First-principles data

LiInO2 (P63/mmc) by DFT-r2SCAN → mean atomic volume 13.4 Å3/atom
YPdGe (#216) by PET-MAD-S 1.6 (machine-learned potential) → longitudinal acoustic velocity (polycrystalline average) 4.416 km s⁻¹, transverse wave speed cT in a polycrystalline solid 2.118 km s⁻¹, θD^el 253.9 K
LaYAl2S6 (R32), +1.2% biaxial strain in the (0001) plane by DFT-PBEsol → calculated direct band gap 1.342 eV
Hg4S2SeTe (P3m1) by PET-OMat-S (machine-learned potential) (remark: without LO-TO splitting) → highest-frequency Γ mode without LO–TO splitting 246 cm-1
K2Au4CdS4 (Ibam), +1.5% biaxial strain in the (010) plane by DFT-PBE (remark: doubtful) → electron effective mass m* 0.50 m0
Bi2FeAlO6 (#146) by RPBE (remark: not the ground state) → net spin moment 0.50 μ_B/atom
W7CrN8 (#156) by SevenNet-l3i5 (machine-learned potential) → B0 214 GPa
rutile iridium oxide by DFT-r2SCAN → electronic density of states near the Fermi level (within about 0.2 eV) 0.469 states/eV per atom
Mo2SiGe3 (Pm), +3% biaxial strain in the (001) plane, other dimensions held by DFT-r2SCAN → average nearest-neighbour interatomic distance 2.618 Å, min. Si–1NN distance 2.551 Å, first-shell Si bond distance (max.) 3.100 Å
TaWReP3 (#8) by vdW-DF-cx → electronic density of states near the Fermi level (within about 0.2 eV) 0.398 states/eV per atom
Fe4CoPt2Ni (#8), -2.25% biaxial strain in the (001) plane, other dimensions held by optB88-vdW → electronic density of states near the Fermi level (within about 0.2 eV) 0.947 states/eV per atom, spin polarization near EF -11.52 %, largest atomic spin magnetic moment 2.548 Bohr magnetons
Co3Pt2Ni3 (#6), +4.5% uniaxial strain along [010], other dimensions held by SevenNet-0 (machine-learned potential) → ΔE vs. the undeformed cell 27.83 meV/atom, σ_uniaxial (tensile > 0) 14.94 GPa